First-principles data

Ba3Pd3Cu, (001) film, about 15 Å thick (on the ordered crystal's own axes), with Pt for the outermost Pd by mBEEF -> near-Fermi-level density of states (DOS, window half-width ≈ 0.2 eV) 0.294 states/eV per atom
hexagonal Hf2GaC (11-20) (P63/mmc, No. 194), film 4.9 angstroms in thickness by r2SCAN -> near-Fermi-level density of states (DOS, window half-width ≈ 0.2 eV) 0.787 states/eV per atom
monoclinic Zr2Pt2Ga (1 0 0) (C2/c, No. 15), film 17.7 angstroms in thickness by HSEsol -> near-Fermi-level density of states (DOS, window half-width ≈ 0.2 eV) 0.591 states/eV per atom
ZrNb2Mo2, (001)-oriented slab, ~9 Å thick, indexed on the ordered crystal's axes, outermost Mo replaced by W by HSE06 -> near-Fermi-level density of states (DOS, window half-width ≈ 0.2 eV) 0.904 states/eV per atom
rhombohedral BaPdGe2 (11-20) (R-3m, No. 166), film 8.6 angstroms in thickness by HSE06 (remark: doubtful) -> near-Fermi-level density of states (DOS, window half-width ≈ 0.2 eV) 0.397 states/eV per atom
LaScP2, (11-20)-oriented slab, slab thickness of about 12 Å, surface indexed in the ordered cell by r2SCAN -> near-Fermi-level density of states (DOS, window half-width ≈ 0.2 eV) 0.149 states/eV per atom
HfCu2 (P6/mmm), (11-20) surface, 12.7 Å film by r2SCAN+rVV10 -> near-Fermi-level density of states (DOS, window half-width ≈ 0.2 eV) 0.616 states/eV per atom
Pd2In3, (100)-oriented slab, ~11 Å thick by PBEsol (remark: doubtful) -> near-Fermi-level density of states (DOS, window half-width ≈ 0.2 eV) 0.436 states/eV per atom
tetragonal ScBiSe (P4/nmm, No. 129) by r2SCAN -> near-Fermi-level density of states (DOS, window half-width ≈ 0.2 eV) 0.474 states/eV per atom
orthorhombic Hf2ZrTaSi2 (1 1 0) (Fmm2, No. 42), film 8.9 angstroms in thickness by SOGGA -> near-Fermi-level density of states (DOS, window half-width ≈ 0.2 eV) 0.844 states/eV per atom
trigonal Li2RuBr6 (P-31m, No. 162) by OFR2 -> near-Fermi-level density of states (DOS, window half-width ≈ 0.2 eV) 0.599 states/eV per atom, DOS spin polarization near E_F -99.78 %, largest atomic spin magnetic moment 1.350 Bohr magnetons
monoclinic NiCu6 (0 0 1) (C2/m, No. 12), film 7.5 angstroms in thickness by PBEsol -> near-Fermi-level density of states (DOS, window half-width ≈ 0.2 eV) 0.433 states/eV per atom
CaY2O2 (I4/mmm), (100) surface, 7.8 Å film by LDA (remark: doubtful) -> near-Fermi-level density of states (DOS, window half-width ≈ 0.2 eV) 0.724 states/eV per atom
tetragonal Ba2SrMg (1 1 0) (P4/mmm, No. 123), film 15.3 angstroms in thickness by HSE06 -> near-Fermi-level density of states (DOS, window half-width ≈ 0.2 eV) 1.121 states/eV per atom
hexagonal Ta2MoCrN4 (P-6m2, No. 187) by r2SCAN+rVV10 -> near-Fermi-level density of states (DOS, window half-width ≈ 0.2 eV) 0.428 states/eV per atom
orthorhombic TaMo (0 0 1) (Pmmm, No. 47), film 11.4 angstroms in thickness by r2SCAN -> near-Fermi-level density of states (DOS, window half-width ≈ 0.2 eV) 0.749 states/eV per atom
monoclinic AlSb (Cm, No. 8) by HSE06 (remark: doubtful) -> near-Fermi-level density of states (DOS, window half-width ≈ 0.2 eV) 0.250 states/eV per atom
cubic VRu3 (1 1 1) (Pm-3m, No. 221), film 13.0 angstroms in thickness by HSE06 -> near-Fermi-level density of states (DOS, window half-width ≈ 0.2 eV) 0.807 states/eV per atom
orthorhombic SrAu2AgGe (0 1 0) (Imm2, No. 44), film 9.0 angstroms in thickness by v2-sregTM -> near-Fermi-level density of states (DOS, window half-width ≈ 0.2 eV) 0.429 states/eV per atom
TaSiP, (100)-oriented slab, ~8 Å thick, indexed on the ordered crystal's axes, outermost Ta replaced by V by mBEEF -> near-Fermi-level density of states (DOS, window half-width ≈ 0.2 eV) 0.363 states/eV per atom, DOS spin polarization near E_F -19.79 %, largest atomic spin magnetic moment 1.200 Bohr magnetons
tetragonal PtIn5 (1 0 0) (I4/mcm, No. 140), film 10.5 angstroms in thickness by PBEsol -> near-Fermi-level density of states (DOS, window half-width ≈ 0.2 eV) 0.519 states/eV per atom
orthorhombic YPt2Ge (1 1 0) (Pnma, No. 62), film 7.6 angstroms in thickness by MS-PBEl -> near-Fermi-level density of states (DOS, window half-width ≈ 0.2 eV) 0.457 states/eV per atom
orthorhombic TiWB2 (0 1 0) (Pmc21, No. 26), film 9.0 angstroms in thickness by r2SCAN -> near-Fermi-level density of states (DOS, window half-width ≈ 0.2 eV) 0.466 states/eV per atom
hexagonal Sc2S (10-10) (P63/mmc, No. 194), film 14.8 angstroms in thickness by HSE06 -> near-Fermi-level density of states (DOS, window half-width ≈ 0.2 eV) 0.711 states/eV per atom